Computed values

Crystal, System, Method, Remark, ¹⁷O C_Q [MHz]
amorphous InGaZnO4 of low density (4.75 g/cm³), "O atom (bonded to 1 In, 1 Ga and 1 Zn; 3.27 Å from the defect) at interstitial H (charge -1; as a hydroxyl; nearest metals Ga at 2.5 Å, Zn at 2.7 Å, In at 2.8 Å, In at 3.1 Å and In at 3.1 Å)", LAK on r2SCAN geometries, "such values missed their lab check; a learned potential made the glass; metals trap two of the electrons, and in HSE06 such forms are almost never as stable as charge +1; includes a lasting rearrangement of the glass", 5.52